Calculated properties

| crystal | symmetry | case | method | remark | mean atomic volume [Å3/atom] |
|---|---|---|---|---|---|
| ZnN2H4S | P21 | - | PET-OMAD-S (machine-learned potential) | - | 9.9 |
| Ti3Pd | Pm-3m | - | DFT-r2SCAN | - | 16.3 |
| rhombohedral BiAlO3 | - | - | DFT-PBEsol | - | 11.0 |
| LiY2Si2 | P4/mbm | - | DFT-r2SCAN | - | 21.5 |
| Sr2ScNbO6 | P4/mmm | - | DFT-PBE | - | 13.6 |
| FeCoPt | Imm2 | [010] axis strained uniaxially by -1% | CHGNet 0.3.0 (machine-learned potential) | doubtful: it relaxed to a cell whose proportions differ from the given one's by over 8% | 12.9 |
| Li6ZnO4 | P42/nmc | - | DFT-PBE | - | 9.2 |
| In2GaSb2Bi | Imm2 | -1.5% uniaxial strain along [001] | DFT-PBEsol | - | 33.5 |
| Ti2CuAl | Cmmm | [100] axis strained uniaxially by +1.2% | DFT-PBE | - | 15.4 |
| MoSiC2 | P63mc | - | DFT-PBE | - | 11.8 |
| MgZnSiO4 | C2/m | - | DFT-r2SCAN | - | 10.5 |
| In5Al3N8 | C2/m | - | DFT-PBEsol | - | 11.0 |